Computed values

formula; space group; system; functional; remark; result
trirutile-type Ta2NiO6; -; substitutional chromium on the nickel site, 25% Cr; PBE0; doubtful: the moment doesn't fit the electron count, so bands are partly filled on this k-mesh; "calculated widest gap in the density of states around EF 3.002 eV; calculated electronic gap between occupied and empty levels 0.000 eV; total magnetization of the cell 9 μB; largest single-site spin moment (m_max) 2.880 μB"
TaBa2N3; C2/c; substitutional carbon on the nitrogen site (site 1 of 4), 1 in 12; DFT-HSE06; -; "calculated widest gap in the density of states around EF 1.385 eV; calculated electronic gap between occupied and empty levels 0.810 eV; total magnetization of the cell 1 μB; largest single-site spin moment (m_max) 0.402 μB"
WIr2Al; P4/mmm; (110) surface, 10.0 Å film; SCAN+rVV10; doubtful: it includes the strain energy of another functional's geometry; surface energy σ 3.60 J/m²
GaCu2AsSe4; I-42m; (100) surface plane, 8.5 Å film; DFT-PBEsol; -; surface energy σ 0.54 J/m²